Crystal & Case & Theory & Remark & log10 of the site-normalized backward rate constant in s⁻¹ at unit coverages, 300 °C \\
\hline
the reaction HCOOH* → HCO* + OH* on Ru(0001) precovered with 1.3 PhEt per nm² & 1.59 nm² cell, PhEt: ethylbenzene & harmonic transition-state theory on optB88-vdW//rev-vdW-DF2 & the same calculation in rev-vdW-DF2 missed its lab check on clean surfaces' barriers; an adsorbed state may be short-lived & 4.8 \\
dissociation of Mo(NH₃)F₆* into MoF₆* and NH₃* on Mo/N-terminated β-Mo₂N(001) & - & harmonic transition-state theory on r²SCAN+rVV10//rev-vdW-DF2 & the same calculation in rev-vdW-DF2 missed its lab check on barriers; may include the slab's own magnetism; the program warned about an electronic state; a lower minimum than the products' lies just after the saddle & 5.0 \\